formula, space group, functional, remark, result
CoP4, P21/c, r²SCAN, -, Co 3d contribution to N(E_F) in states per eV per Co atom 0.096; P 3p contribution to N(E_F) in states per eV per P atom 0.032
TiVTe4, No. 12, HSE, -, computed VBM–CBM gap 0.00 eV
Hf2CoGe2, No. 12, r²SCAN, "metallic, and in good metals electrons carry most of the heat", longitudinal sound velocity 4.74 km/s; shear-wave speed c_s 2.54 km/s; Debye-averaged speed of sound 2.84 km/s; Θ_D 333 K; lower limit of lattice thermal conductivity 0.85 W/(m·K)
CsCo(SeO4)2, P-1, r2SCAN+U, -, formation energy per atom -1.10 eV per atom
Ca3NbAs3O, No. 62, HSE, -, computed minimum vertical gap between the valence and conduction bands 1.82 eV; computed band-gap energy (incl. SOC) 1.77 eV
CuScSb2S5, No. 36, r2SCAN+rVV10, -, magnitude of the Sc quadrupole coupling constant 4.05 MHz; highest ν_NQR(Sc) 0.845 MHz
Sc12Co6Si, Im-3, r²SCAN, -, density of states at the Fermi level 0.43 per eV per atom
RhPdPt, Pmmn, r²SCAN, -, formation energy per atom -0.02 eV per atom
PbTc(PO4)2, No. 12, r²SCAN, -, effective mass of holes in the a direction 2.7 mₑ; m_h* along b 4.8 mₑ
La2CoHfO6, No. 14, r2SCAN+U, -, mean combined spin moment of each Co atom and the polarization it induces 3 μB
Co5Al3, No. 65, r²SCAN, -, unscreened Drude plasma frequency ħω_p 4.81 eV; minimum unscreened ħω_p over polarizations 4.51 eV; lowest plasmon energy 18.95 eV; Q_LSP (−ε′/ε″) at 633 nm 0.47; percentage of solar radiation absorbed by an opaque slab 42 %; visible light transmittance of a 10 nm film 33 %
Mg6Sn2N, No. 225, r²SCAN, -, L* (CIELAB colour) 81; CIELAB a* -2; b* -3; chroma in the CIE L*a*b* colour space 3
HgAsP, No. 2, HSE, -, computed VBM–CBM gap 0.00 eV
GdCoGa5, P4/mmm, r²SCAN, -, Ga 4s orbital occupancy per atom 1.1; occupied Ga 4s band centre relative to E_F -6.50 eV; Ga 4p orbital occupancy per atom 2.0; occupied Ga 4p band centre relative to E_F -3.58 eV
Zn6GaAl12, R-3, r²SCAN, -, imaginary dielectric function ε_2 (interband only) at 0.5 eV 178; imaginary dielectric function ε_2 (interband only) at 0.75 eV 52; imaginary dielectric function ε_2 (interband only) at 1 eV 23; imaginary dielectric function ε_2 (interband only) at 1.25 eV 15; imaginary dielectric function ε_2 (interband only) at 1.5 eV 17; imaginary dielectric function ε_2 (interband only) at 2 eV 37
CaSc2HfO6, No. 146, r²SCAN, -, Pugh's ratio B/G 2.14; longitudinal sound velocity 7.05 km/s; shear-wave speed c_s 3.78 km/s; Debye-averaged speed of sound 4.22 km/s; Θ_D 543 K; lower limit of lattice thermal conductivity 1.5 W/(m·K)